Calculated properties

DFT (LDA) predicts that a nanosheet of InGa2Se2S (Cm, monoclinic) (2 layers) (remark: doubtful) has an ionization energy of 5.8 eV. LAK gives a (001)-oriented surface of NiWO4 (P2/c, monoclinic) (7.4 Å film) an ionization energy of 7.9 eV.